Within r2SCAN+rVV10, Hg3In2Se6 (R3) is found to have a volume of 28.8 Å³ per atom.
monoclinic Cu$_2$CoSiO$_5$ (C2/c, #15) was studied in r2SCAN+U, where its bulk modulus B$_0$ equals 94 GPa.
orthorhombic Y$_4$GeTe$_3$ (Cmmm, #65) was studied in r2SCAN, from the Fermi surface, where its average plasma frequency equals 3.37 eV.
rhombohedral K$_4$ZnP$_2$ (R$\bar{3}$m, #166) was studied in HSE06+D3, where its theoretical electronic band gap equals 1.78 eV.
Within r2SCAN, tetragonal Y$_5$GaSn$_2$ (I4/mcm, #140) is found to have a maximum magnetic moment on an individual atom of 0.37 Bohr magnetons, a spontaneous magnetization of 0.15 T, a magnitude of the spin polarization at the Fermi level of 52 % and an E(lowest non-FM order) − E(FM) of 16 meV per magnetic atom.
RbCuZrTe3 (Cmcm) was studied in r2SCAN, where its volume equals 31.2 Å³ per atom.
monoclinic Cu$_2$ScO$_4$ (C2/c, #15) was studied in r2SCAN+U, where its enthalpy of formation equals -1.84 eV atom⁻¹.
Within Meep, on r2SCAN+U with the gap of HSE06, rhombohedral manganese orthotellurate (Mn$_3$TeO$_6$) (R$\bar{3}$, #148) is found to have a wire-grid polarisation extinction ratio for 365 nm light of 0.5 dB and a transmittance of the wire-grid polariser at a wavelength of 365 nm of 95 %.
Within r2SCAN+rVV10, Rb3In2Sb2 (Immm) is found to have an energy width ΔE of the transparent range above the lowest plasmon resonance of 0.82 eV, a spectral width of the hyperbolic region of 0.40 eV, a chroma in the L*a*b* color space of 6, a color coordinate L* of 61.4, a CIELAB a* of 1 and a colour coordinate b* of -5.
Within HSE06+D3, orthorhombic Bi$_4$O$_4$Se$_3$ (Amm2, #38) is found to have a volume of 18.9 Å³ per atom.
rhombohedral Li$_5$PdZn (R3m, #160) was studied in r2SCAN, where its volume equals 15.2 Å³ per atom.
Within HSE06, TlI (Fm-3m) is found to have a theoretical min. direct gap of 2.59 eV. Experiment gives TlI (Cmcm) a band gap of 2.8 eV.
orthorhombic YPdGa (Pnma, #62) was studied in r2SCAN, from the optical spectrum, where its free-carrier plasma energy equals 3.78 eV.
InGeSe (R-3m) was studied in r2SCAN+rVV10, where its volume equals 27.3 Å³ per atom.
ZrTa5C6 (C2/m) was studied in Meep, on r2SCAN, where its wire-grid polarisation extinction ratio for 193 nm light equals 25.6 dB and its transmittance of the wire-grid polariser at a wavelength of 193 nm equals 30 %.
Within HSE06, SrVTeO6 (P312) is found to have a theoretical min. direct gap of 3.06 eV and a theoretical E$_{gap}$ with SO coupling of 3.00 eV.